bixbyite indium sesquioxide, substitutional Ir impurity at the In site, charge +1, spin 1/2, on the In site with 6 O at a mean 2.18 Å, about Ci symmetry, nucleus: Ir with 6 O at 2.00 to 2.06 Å, part of the defect and with the most spin by HSE (remark: transition-metal guests' couplings missed their lab check; much of the isotropic part may be the PAW potential's error; the PAW potential made test molecules' isotropic parts too large; the orbital term is left out, and may be large; the isotropic part lacks core polarization; in a test radical the isotropic part was over 25% off the all-electron value) => isotropic ¹⁹³Ir hyperfine coupling a -72.8 MHz